First-principles data

Compound  Case  Functional  Remark  Relative Gibbs energy of the post-reaction complex (25 °C, separated reactants as zero) [kJ mol⁻¹]
the aqueous cleavage of the Ge-Ge bond of Ge(SiH3)2(OH)-GeH3 (a cluster model of SiGe) by OH⁻  3 further explicit waters, etchant at 1 mol/L, associative path  PBE0-D3(BJ)/SMD//B3LYP-D4  this method missed its lab check  33.6